First-principles data

cubic Ba2BiTaO6 by DFT (PBEsol) -> energy relative to the C2/m structure 18.07 meV/atom
NbAs2 (space group C2/m), started as C2 by DFT (r2SCAN) (remark: doubtful: it includes the strain energy of another functional's geometry) -> energy relative to the C2/m structure 0.07 meV/atom
TiMo (space group R-3m, rhombohedral) by DFT (LDA) (remark: doubtful: it includes the strain energy of another functional's geometry) -> energy relative to the C2/m structure 87.18 meV/atom
SnSi2 (space group P6/mmm, hexagonal) by MACE-MPA-0 (machine-learned potential) -> energy relative to the C2/m structure 296.7 meV/atom
ZnSiO3 (space group Ibam, orthorhombic) by rigid-ion Morse (force field) -> energy relative to the C2/m structure -172.9 meV/atom
alumotantite (AlTaO4) by DFT (LDA) (remark: doubtful: it includes the strain energy of another functional's geometry) -> energy relative to the C2/m structure -40.78 meV/atom
PdNi (space group Pm-3m, cubic) by optB88-vdW (remark: doubtful: it includes the strain energy of another functional's geometry) -> energy relative to the C2/m structure 35.53 meV/atom
CoGe (space group F-43m, cubic) by MACE-MPA-0 (machine-learned potential) -> energy relative to the C2/m structure 701.0 meV/atom
Bi2Pd (space group I4/mmm) by PET-OMAD-S (machine-learned potential) (remark: doubtful: it includes the strain energy of another functional's geometry) -> energy relative to the C2/m structure 34.41 meV/atom
AlSn (space group Pm-3m, cubic) by PBE+D3(BJ) (remark: doubtful) -> energy relative to the C2/m structure 39.08 meV/atom
AuIn3 (space group I4/mmm, tetragonal) by DFT (r2SCAN) (remark: doubtful: it includes the strain energy of another functional's geometry) -> energy relative to the C2/m structure 98.04 meV/atom
Ta2O5 (space group Pmmn, orthorhombic) by MACE-MPA-0+D3(BJ) (machine-learned potential) -> energy relative to the C2/m structure -25.54 meV/atom
rutile TiO2 (space group P4_2/mnm, tetragonal) by revTPSS (remark: doubtful: it includes the strain energy of another functional's geometry) -> energy relative to the C2/m structure -5.11 meV/atom
Ga2O3 (space group R-3, rhombohedral) by DFT (PBEsol) -> energy relative to the C2/m structure 72.23 meV/atom
NaIn (space group Pm-3m, cubic) by MACE-MPA-0 (machine-learned potential) -> energy relative to the C2/m structure 20.06 meV/atom
ZrTiN2 (space group P4/mmm, tetragonal) by DFT (PBEsol) (remark: doubtful: it includes the strain energy of another functional's geometry) -> energy relative to the C2/m structure 29.61 meV/atom
6H-SiC, started as P63mc by DFT (PBE) (remark: doubtful: it includes the strain energy of another functional's geometry) -> energy relative to the C2/m structure -715.6 meV/atom
rutile-type ZrO2 (space group P42/mnm) by DFT (LDA) (remark: doubtful: it includes the strain energy of another functional's geometry) -> energy relative to the C2/m structure -36.66 meV/atom
NaBiTi2O6 (space group R3, rhombohedral) by DFT (PBEsol) -> energy relative to the C2/m structure -55.22 meV/atom
As2SeTe2 (space group R-3m, rhombohedral) by MS2 (remark: doubtful: it includes the strain energy of another functional's geometry) -> energy relative to the C2/m structure -63.24 meV/atom
CdSnO3 (space group Pnma, orthorhombic) by PBE+rVV10L (remark: doubtful: it includes the strain energy of another functional's geometry) -> energy relative to the C2/m structure -81.24 meV/atom
β-LiAsSe2 by DFT (PBE) (remark: doubtful: it includes the strain energy of another functional's geometry) -> energy relative to the C2/m structure -13.16 meV/atom
diamond cubic Si (space group Fd-3m, cubic) by DFT (r2SCAN) (remark: doubtful: it includes the strain energy of another functional's geometry) -> energy relative to the C2/m structure -81.17 meV/atom
Bi-IV (space group Cmce) by DFT (r2SCAN) (remark: doubtful: it includes the strain energy of another functional's geometry) -> energy relative to the C2/m structure 64.97 meV/atom
TiO (space group P-62m) by DFT (PBEsol) -> energy relative to the C2/m structure -60.27 meV/atom
CuIn3 (space group P6_3/mmc, hexagonal) by optB88-vdW (remark: doubtful: it includes the strain energy of another functional's geometry) -> energy relative to the C2/m structure 68.44 meV/atom
Sb2SeTe2 (space group R3m) by PBE+D3(BJ)+SOC (remark: doubtful: it includes the strain energy of another functional's geometry) -> energy relative to the C2/m structure -15.19 meV/atom
ScAlN2 (space group Pna21) by MACE-MPA-0 (machine-learned potential) -> energy relative to the C2/m structure -65.83 meV/atom
MnFe3 (space group P4/mmm, tetragonal) by MACE-MPA-0 (machine-learned potential) -> energy relative to the C2/m structure -7.08 meV/atom
Gd2O3 (space group P-4m2) by MACE-MPA-0 (machine-learned potential) -> energy relative to the C2/m structure 179.7 meV/atom
Al2O3 (space group R3m, rhombohedral) by SevenNet-0 (machine-learned potential) -> energy relative to the C2/m structure 89.15 meV/atom
Se (space group Pm-3m, cubic) by PET-MAD-S 1.6 (machine-learned potential) (remark: doubtful: it includes the strain energy of another functional's geometry) -> energy relative to the C2/m structure 5.35 meV/atom